DFT results

Q: What does DFT (PBEsol) give for HfZr3N4 (C2/m) (+2.4% uniaxial strain along [010], other dimensions held)?
A: The calculated Eg is 0.00 eV.